Simulation summary

1. GaInO4Zn (space group P2/m, monoclinic), Mg(Zn)-W(In) pair, row-type Ga/Zn order, net charge +3, at the In position surrounded by 6 O between 2.15 and 2.21 Å away: DFT-r2SCAN Bader charge of Ga (one atom 4.7 Å from the defect's centre) 1.93 e, Bader charge of Ga (one atom 4.9 Å from the defect's centre) 1.89 e
2. gaseous CuFCl, name: chlorofluorocopper: ωB97M-V//ωB97X-D3(BJ) (remark: not checked against measurements; a ground state's spin is unsure) adiabatic ionization energy 11.64 eV
3. beta-Si3N4 (space group P63/m), C on Si's site, neutral, averaged over directions: HSE06 (partly with r2SCAN force constants) + T-matrix and Boltzmann transport (remark: the same calculation in r2SCAN missed its lab check; this method makes the pure crystal's conductivity far too high; a defect's relative effect may be much too large) threshold defect concentration (lowering the lattice thermal conductivity at 300 K by 10%) 3.1e+19 cm⁻³, threshold defect concentration (lowering the lattice thermal conductivity at 300 K by 50%) 5e+20 cm⁻³
4. Nb at the Σ11 (113)[1-10] symmetric tilt grain boundary in bcc Mo, substituting for Mo 1.7 Å from the boundary plane, one solute atom per 0.99 nm²: DFT-r2SCAN (remark: this method missed its lab check) segregation energy from a substitutional site in bulk Mo (negative if bound) 0.04 eV
5. the gas-phase ion-pair formation e⁻ + IrCl3(NH2) → IrCl3⁻ + NH2⁺ + e⁻: PBE0-D3(BJ)//ωB97X-D3(BJ) (remark: not checked against measurements; a ground state's spin is unsure) thermochemical threshold energy at 0 K 10.41 eV
6. amorphous In-Ga-Zn oxide (In:Ga:Zn = 1:3:6), Ga atom (bonded to 4 O; 3.81 Å from the defect) at an O vacancy holding one H (charge +1; as H on metal; the missing O was bonded to 1 Ga and 2 Zn; nearest metals Ga at 1.8 Å, Zn at 1.9 Å, Zn at 2.3 Å, Zn at 2.6 Å and Ga at 3.3 Å): HSE06 on r2SCAN geometries (remark: such values missed their lab check; a learned potential made the glass) quadrupole coupling C_Q of ⁷¹Ga -23.5 MHz
7. the gas-phase dissociative electron attachment e⁻ + RhMe → Rh + CH3⁻: ωB97M-V//ωB97X-D3(BJ) (remark: not checked against measurements; a ground state's spin is unsure; an atom's spin-orbit lowering may be too small) thermochemical threshold energy at 0 K 2.39 eV
8. the gas-phase dissociative electron attachment e⁻ + EtCHO → C2H5 + HCO⁻, parent molecule: propanal: PBE0-D3(BJ)//ωB97X-D3(BJ) (remark: not checked against measurements) thermochemical threshold energy at 0 K 3.25 eV